With r²SCAN, we obtain for cubic TcNb (Pm-3m) a mass density of 9.90 g cm⁻³, an energy relative to the most stable decomposition products of -137 meV per atom, a cohesive energy per atom of 6.77 eV per atom and a DOS at the Fermi level of 0.27 per eV per atom. Calculations on tetragonal Ba5Sb2Te5F6 (P4mm) with rev-vdW-DF2 yield a mass density of 5.61 g cm⁻³ and an energy relative to the most stable decomposition products of 29 meV per atom. With r²SCAN+rVV10, we obtain for orthorhombic TiK2S3 (Imm2) a mass density of 2.47 g cm⁻³, an energy relative to the most stable decomposition products of 74 meV per atom and a cohesive energy per atom of 4.19 eV per atom. Calculations on monoclinic CsPS4 (C2/m) with r²SCAN+rVV10 yield a mass density of 2.82 g cm⁻³, an energy relative to the most stable decomposition products of 29 meV per atom and a cohesive energy per atom of 3.45 eV per atom. With r²SCAN, we obtain for tetragonal ZnLi2SiTe4 (I-42m) a mass density of 4.43 g cm⁻³, an energy relative to the most stable decomposition products of 22 meV per atom and a cohesive energy per atom of 2.91 eV per atom. Calculations on PbTaS2 (P63/mmc) with vdW-DF-cx yield a mass density of 8.75 g cm⁻³, an energy relative to the most stable decomposition products of -16 meV per atom and a DOS at the Fermi level of 0.29 per eV per atom. With r²SCAN, we obtain for GeNbS4 (Pm) a mass density of 3.47 g cm⁻³, an energy relative to the most stable decomposition products of 50 meV per atom, a cohesive energy per atom of 4.45 eV per atom and a DOS at the Fermi level of 0.35 per eV per atom. With r²SCAN, we obtain for orthorhombic BeZnCaN2 (Fmmm) a mass density of 3.84 g cm⁻³, an energy relative to the most stable decomposition products of 184 meV per atom and a cohesive energy per atom of 4.11 eV per atom. With r²SCAN, we obtain for cubic MgCsF3 (Pm-3m) a mass density of 4.82 g cm⁻³, an energy relative to the most stable decomposition products of 48 meV per atom and a cohesive energy per atom of 4.46 eV per atom. With r²SCAN, we obtain for orthorhombic AlAg2BS4 (P2221) a mass density of 4.25 g cm⁻³, an energy relative to the most stable decomposition products of 41 meV per atom and a cohesive energy per atom of 4.02 eV per atom. Calculations on hexagonal CdAuCs2Sb (P63/mmc) with r²SCAN yield a mass density of 5.37 g cm⁻³, an energy relative to the most stable decomposition products of 79 meV per atom and a cohesive energy per atom of 2.12 eV per atom. Calculations on trigonal MgCdO4H4 (P-3m1) with r²SCAN+rVV10 yield a mass density of 3.86 g cm⁻³, an energy relative to the most stable decomposition products of 34 meV per atom and a cohesive energy per atom of 3.89 eV per atom. With rev-vdW-DF2, we obtain for trigonal HfSeS (P3m1) a mass density of 6.82 g cm⁻³ and an energy relative to the most stable decomposition products of 1 meV per atom. With r²SCAN, we obtain for CrO3 (Ama2) a mass density of 2.82 g cm⁻³, an energy relative to the most stable decomposition products of 38 meV per atom and a cohesive energy per atom of 4.64 eV per atom. As measured, it has a density of 2.8 g/cm³ and a cohesive energy of 1733.6 kJ/mol (298.15 K, atomisation enthalpy at 298 K). Calculations on filled β-cristobalite-type TaCsN2 with r²SCAN yield a mass density of 6.48 g cm⁻³, an energy relative to the most stable decomposition products of -253 meV per atom and a cohesive energy per atom of 5.68 eV per atom. Calculations on PtPoTe (P-3m1) with r²SCAN+rVV10 yield a mass density of 11.22 g cm⁻³, an energy relative to the most stable decomposition products of 5 meV per atom, a cohesive energy per atom of 4.04 eV per atom and a DOS at the Fermi level of 0.43 per eV per atom. With r²SCAN+rVV10, we obtain for monoclinic TiK2S2F2 (C2/m) a mass density of 2.79 g cm⁻³, an energy relative to the most stable decomposition products of -12 meV per atom and a cohesive energy per atom of 4.56 eV per atom. With r²SCAN, we obtain for rhombohedral Ti3ZrCa4O12 (R3) a mass density of 4.12 g cm⁻³, an energy relative to the most stable decomposition products of 24 meV per atom and a cohesive energy per atom of 6.57 eV per atom. Calculations on orthorhombic In5Ti2 (Cmmm) with r²SCAN yield a mass density of 7.31 g cm⁻³, an energy relative to the most stable decomposition products of 98 meV per atom, a cohesive energy per atom of 3.21 eV per atom and a DOS at the Fermi level of 0.56 per eV per atom. With PBEsol, we obtain for cubic AlIn6Sr (Fm-3m) a mass density of 6.56 g cm⁻³ and a DOS at the Fermi level of 0.53 per eV per atom. Calculations on orthorhombic PbZnK2 (Cmcm) with r²SCAN+rVV10 yield a mass density of 4.12 g cm⁻³, an energy relative to the most stable decomposition products of 12 meV per atom and a cohesive energy per atom of 1.85 eV per atom. Calculations on tetragonal PdCs2Cl4F (I4/mmm) with r²SCAN yield a mass density of 3.48 g cm⁻³, an energy relative to the most stable decomposition products of 32 meV per atom and a cohesive energy per atom of 3.13 eV per atom. Calculations on ScRuP (Pnma) with r²SCAN+rVV10 yield a mass density of 6.56 g cm⁻³, a cohesive energy per atom of 6.06 eV per atom and a DOS at the Fermi level of 0.33 per eV per atom. With r²SCAN+rVV10, we obtain for orthorhombic WTaKO6 (Ima2) a mass density of 5.94 g cm⁻³, an energy relative to the most stable decomposition products of 8 meV per atom and a cohesive energy per atom of 6.57 eV per atom.